Crystal, Space group, Functional, ΔEf [eV/atom]
iron copper germanide (Fe2CuGe2), #51, DFT (PBE), -0.10
Be4MgCN2, #166, r2SCAN meta-GGA, -0.85